Compound & Symmetry & System & Method & Remark & Surface formation energy [J m⁻²] \\
\hline
LiCuO2 & #12 & (100) face, 12.5 Å slab & PBE+U & doubtful: it includes the strain energy of another functional's geometry & 0.1 \\
copper chromium disulfide & #160 & (11-20) face, 3.5 Å slab & DFT-PBE & doubtful: it includes the strain energy of another functional's geometry & 0.4 \\